Calculated properties

HfF4(100) with one added HfF4 unit, reaction Hf(PMe3)* + PMe3(g) → Hf(PMe3)2* at the added Hf atom (originally bonded to 6 F), 1.52 nm² cell by RPBE//r²SCAN+rVV10 (remark: not checked against measurements; a state may be metastable) => ΔE_uptake of the ligand -0.43 eV
Pt2Si (diplatinum silicide) (space group I4/mmm, no. 139), Pt interstitial (Pt_i) by r2SCAN meta-GGA (remark: not checked against measurements) => pressure derivative of the migration enthalpy, ∂Hm/∂p, for jumps within the basal plane 5.0 Å^3, ν* (Vineyard), ⊥ c 3.5 THz, modulus of the saddle-point imaginary phonon frequency for migration perpendicular to the c axis 0.9 THz
CH3C(CH3)NCCH2(ads) → CH3C(CH2)NCCH2(ads) + H(ads) on Si-terminated CoSi2(111) by RPBE//rev-vdW-DF2 => barrier height from the adsorbed reactant to the transition state 0.88 eV
clean ruthenium (0001) surface, reaction HfI4 → HfI3* + I* at a full inhibitor layer of aniline (bound by aniline → C6H6N* + ½ H2; 1.9 per nm²), 1.57 nm² surface unit cell by r²SCAN+rVV10 (remark: not checked against measurements; the inhibitors move aside, over an unknown barrier) => energy change of reaction from isolated reactants to adsorbed products -4.11 eV
amorphous Al2O3 film surface with an areal OH density of 7.2/nm², Mo(CO)6 adsorbed on a full inhibitor layer of ethanol (bound by EtOH + OH* → C2H5O* + H2O; 5.4 per nm²), less one molecule per cell,, 1.11 nm² surface unit cell by HSE06-D3(BJ)//r²SCAN+rVV10 (remark: not checked against measurements; one patch of a glass that a learned potential made; the slab has a lower form) => energy of molecular adsorption, with negative values meaning bound -0.81 eV
a-InGaZnO4 (cooling rate 270 K/ps), Zn atom (bonded to 4 O; 2.49 Å from the defect) at interstitial H (charge +1; as a hydroxyl; nearest metals Ga at 2.5 Å, Zn at 2.5 Å, Ga at 2.7 Å, Ga at 3.4 Å and In at 3.4 Å) by HSE06 on r²SCAN geometries (remark: such values missed their lab check; a learned potential made the glass) => ⁶⁷Zn C_Q -21.9 MHz
WSi2 (tungsten disilicide), [1-11]-oriented step edge on the (110) face, C11b structure, unreconstructed, one layer high, from the vicinal (2 1 -1) surface with terraces 5.9 Å wide, third lowest-energy edge termination in PBEsol at midway chemical potentials, whose least coordinated atom is W with 5 neighbours, with 1 fewer Si atom per period than the crystal and its terraces would have by r²SCAN+rVV10 on rescaled PBEsol geometries (remark: this method missed its lab check) => step formation energy per period at chemical potentials midway between the elemental limits 1897 meV, E_step per unit length (μ midway between the pure-element limits) 420.5 meV/Å, E_step per period (W-rich, μ_W = μ of pure W) 1650 meV, E_step per period (Si-rich, μ_Si = μ of pure Si) 2144 meV
oxygen vacancy near the a-HfO2/a-In3GaZn2O8 interface, 0.5 Å into the amorphous In3GaZn2O8 from interface 2, total charge +2, reaction: H in the O vacancy + H on a nearby anion → the vacancy + H2 by HSE06 hybrid DFT (remark: one path at one site in one model; not checked against measurements) => Ea,fwd 1.24 eV, activation energy for the reverse reaction, Ea,r 0.03 eV, reaction energy (negative = exothermic) 1.21 eV